DFT results

Compound; Space group; Case; Method; E_vac − E_CBM [eV]
wurtzite BAs; P63mc; (10-10) surface, ending in BAs over BAs, from the bulk band edges; r²SCAN; 3.3
α-HIO₃(001) surface; -; outermost layer O, subsurface O, from the bulk band edges; HSE06; 5.3
AlCr₅Se₈(311) surface; F4̄3m, no. 216; outermost layer Se (out of 3 Se), subsurface Se, Al, 2 Cr (out of 3 Cr) and Cr, from the bulk band edges; HSE06; 4.6
LaSeCl(101) surface; Pnma, no. 62; outermost layer Cl, subsurface La, from the bulk band edges; HSE06; 3.9